Calculated properties

Ag3Bi (Pm-3m) by LDA => density of states within about 0.2 eV of the Fermi energy 0.294 states/eV per atom, mean carrier speed at the Fermi energy 10.67 10⁵ m/s